DFT results

Calculations on Sr2NiO3F [No. 129] with DFT (r2SCAN) yield a density ρ of 5.374 g/cm³, an average nearest-neighbor distance ⟨dNN⟩ of 2.160 angstrom, a lattice parameter a of 3.738 angstrom, a lattice constant c of 13.31 angstrom and a mean F-site bond distance (CN = 18) of 3.120 angstrom. With DFT (PBEsol), we obtain for Mn2Pd2Ni3 [No. 12] a density ρ of 9.482 g/cm³, an average nearest-neighbor distance ⟨dNN⟩ of 2.519 angstrom, a lattice parameter a of 8.374 angstrom, a length of lattice vector b of 3.662 angstrom, a lattice constant c of 5.739 angstrom and a lattice parameter β (conventional cell) of 96.86 degrees. With DFT (r2SCAN), we obtain for CuAlS2 [No. 84] a density ρ of 2.728 g/cm³, an average nearest-neighbor distance ⟨dNN⟩ of 2.179 angstrom, a lattice parameter a of 5.647 angstrom, a lattice constant c of 5.904 angstrom and a mean S-site bond distance (CN = 3) of 2.234 angstrom. Experiment gives CuAlS2 (chalcopyrite, I-42d) a density of 3.47 g/cm³. With DFT (r2SCAN), we obtain for Ti3Co8Al [No. 156] (remark: doubtful) a density ρ of 7.214 g/cm³, an average nearest-neighbor distance ⟨dNN⟩ of 2.450 angstrom, a lattice parameter a of 4.707 angstrom, a lattice constant c of 7.701 angstrom and a mean distance between the Co site and its first-shell neighbors of 2.533 angstrom. Calculations on ScIn2Al2As5 [R3m] with DFT (r2SCAN) yield a density ρ of 4.467 g/cm³, an average nearest-neighbor distance ⟨dNN⟩ of 2.537 angstrom, a lattice parameter a of 4.184 angstrom, a lattice constant c of 103.4 angstrom and a mean As-site bond distance (CN = 4) of 2.572 angstrom. Calculations on Hf2V3Os [No. 166] with DFT (r2SCAN) yield a density ρ of 12.01 g/cm³, an average nearest-neighbor distance ⟨dNN⟩ of 2.716 angstrom, a lattice parameter a of 5.170 angstrom, a lattice constant c of 12.54 angstrom and a mean Os-site bond distance (CN = 6) of 2.569 angstrom. Calculations on MnIrCoSn [No. 216] (-2% [110] uniaxial strain) with DFT (PBEsol) yield a density ρ of 12.45 g/cm³, an average nearest-neighbor distance ⟨dNN⟩ of 2.621 angstrom, a shortest center-to-vertex distance in the Mn coordination polyhedron of 2.616 angstrom, a longest Mn bond length in the first coordination shell of 2.665 angstrom and an average transverse strain of 0.737 %. Calculations on Lu3In5 [No. 65] with DFT (r2SCAN) yield a density ρ of 9.411 g/cm³, an average nearest-neighbor distance ⟨dNN⟩ of 3.158 angstrom, a lattice parameter a of 9.051 angstrom, a length of lattice vector b of 9.224 angstrom, a lattice constant c of 4.645 angstrom and a mean Lu-site bond distance (CN = 12) of 3.257 angstrom. Calculations on YTiTa2O8 [No. 82] with hybrid DFT (HSE06) yield a density ρ of 7.662 g/cm³, an average nearest-neighbor distance ⟨dNN⟩ of 1.945 angstrom, a lattice parameter a of 5.078 angstrom, a lattice constant c of 10.54 angstrom and a mean Ti-site bond distance (CN = 8) of 2.218 angstrom. With DFT (r2SCAN), we obtain for KSnTa2O6 [No. 225] a density ρ of 7.879 g/cm³, an average nearest-neighbor distance ⟨dNN⟩ of 2.176 angstrom, a lattice parameter a of 8.037 angstrom and a mean Sn-site bond distance (CN = 12) of 2.841 angstrom. Calculations on L12 NbCo3 (+1.6% [001] uniaxial strain) with DFT (r2SCAN) yield a density ρ of 9.535 g/cm³, an average nearest-neighbor distance ⟨dNN⟩ of 2.534 angstrom, a shortest center-to-vertex distance in the Nb coordination polyhedron of 2.534 angstrom, a longest Nb bond length in the first coordination shell of 2.560 angstrom and an average transverse strain of -0.487 %. Calculations on CaSr3Pd [No. 107] with DFT (r2SCAN) yield a density ρ of 3.091 g/cm³, an average nearest-neighbor distance ⟨dNN⟩ of 2.942 angstrom, a lattice parameter a of 6.047 angstrom, a lattice constant c of 12.03 angstrom and a mean distance between the Ca site and its first-shell neighbors of 2.826 angstrom. Calculations on ordered ZnSe0.25S0.25Te0.5 [No. 82] with DFT (r2SCAN) yield a density ρ of 5.292 g/cm³, an average nearest-neighbor distance ⟨dNN⟩ of 2.444 angstrom, a lattice parameter a of 5.822 angstrom, a lattice constant c of 11.62 angstrom and a mean Zn-site bond distance (CN = 4) of 2.524 angstrom. With r2SCAN+rVV10, we obtain for CuAgSi4N6 [No. 187] a density ρ of 4.758 g/cm³, an average nearest-neighbor distance ⟨dNN⟩ of 1.740 angstrom, a lattice parameter a of 2.932 angstrom, a lattice constant c of 34.49 angstrom and a mean Si-site bond distance (CN = 2) of 1.705 angstrom. With DFT (r2SCAN), we obtain for ordered PbTe0.5S0.5 [No. 123] a density ρ of 7.657 g/cm³, an average nearest-neighbor distance ⟨dNN⟩ of 3.145 angstrom, a lattice parameter a of 4.447 angstrom, a lattice constant c of 6.294 angstrom and a mean Pb-site bond distance (CN = 6) of 3.145 angstrom. With DFT (PBEsol), we obtain for ordered LaRh2Ga0.5Al1.5 [No. 115] a density ρ of 7.565 g/cm³, an average nearest-neighbor distance ⟨dNN⟩ of 2.630 angstrom, a lattice parameter a of 4.297 angstrom, a lattice constant c of 9.985 angstrom and a mean distance between the Rh site and its first-shell neighbors of 2.486 angstrom. Calculations on K3O4F [No. 139] with DFT (r2SCAN) yield a density ρ of 2.414 g/cm³, an average nearest-neighbor distance ⟨dNN⟩ of 1.970 angstrom, a lattice parameter a of 3.826 angstrom, a lattice constant c of 18.82 angstrom and a mean distance between the K site and its first-shell neighbors of 2.762 angstrom. Calculations on DyInSe2 [R-3m] with DFT (PBEsol) yield a density ρ of 6.728 g/cm³, an average nearest-neighbor distance ⟨dNN⟩ of 2.932 angstrom, a lattice parameter a of 4.079 angstrom, a lattice constant c of 22.36 angstrom and a mean In-site bond distance (CN = 6) of 3.165 angstrom. With r2SCAN+D3(BJ), we obtain for ZrMo2Se8 [No. 164] a density ρ of 4.845 g/cm³, an average nearest-neighbor distance ⟨dNN⟩ of 2.325 angstrom, a lattice parameter a of 7.571 angstrom, a lattice constant c of 6.318 angstrom and a mean distance between the Se site and its first-shell neighbors of 2.307 angstrom. Calculations on Li2PbNb2O7 [I4/mmm] with DFT (r2SCAN) yield a density ρ of 6.085 g/cm³, an average nearest-neighbor distance ⟨dNN⟩ of 2.035 angstrom, a lattice parameter a of 3.973 angstrom, a lattice constant c of 17.94 angstrom and a mean Pb-site bond distance (CN = 12) of 2.800 angstrom. With DFT (r2SCAN), we obtain for NbCr8 [No. 139] a density ρ of 7.827 g/cm³, an average nearest-neighbor distance ⟨dNN⟩ of 2.414 angstrom, a lattice parameter a of 8.656 angstrom, a lattice constant c of 2.882 angstrom and a mean Nb-site bond distance (CN = 8) of 2.576 angstrom. Calculations on Nb3Ir2PdZnIn2 [No. 38] with DFT (r2SCAN) yield a density ρ of 11.74 g/cm³, an average nearest-neighbor distance ⟨dNN⟩ of 2.695 angstrom, a lattice parameter a of 2.958 angstrom, a length of lattice vector b of 13.18 angstrom, a lattice constant c of 7.726 angstrom and a mean Nb-site bond distance (CN = 13) of 2.931 angstrom. With DFT (PBEsol), we obtain for TiMoCo4Ag2 [No. 115] a density ρ of 9.713 g/cm³, an average nearest-neighbor distance ⟨dNN⟩ of 2.554 angstrom, a lattice parameter a of 3.608 angstrom, a lattice constant c of 7.817 angstrom and a mean Mo-site bond distance (CN = 12) of 2.602 angstrom. With DFT (r2SCAN), we obtain for La6InGe2 [No. 189] a density ρ of 6.512 g/cm³, an average nearest-neighbor distance ⟨dNN⟩ of 3.167 angstrom, a lattice parameter a of 8.399 angstrom, a lattice constant c of 4.564 angstrom and a mean Ge-site bond distance (CN = 9) of 3.269 angstrom.